Calculated properties

We ran r2SCAN on Bi₃Cd₃La in R3̄, #148 and found that its heat of formation is -0.38 eV per atom.

When VTa₂Ti₂C₅ in I4/mmm, #139 is calculated with r2SCAN, the magnetization M is 0.00 μB/atom.

We ran HSE06 on Li2ZnSiSe4 in I-4 and found that its V/N is 23.0 Å³ per atom.

When KMg₂(CO₃)₂(HCO₃)·2H₂O in P1, #1 is calculated with PBE0, the heat of formation is -1.62 eV per atom.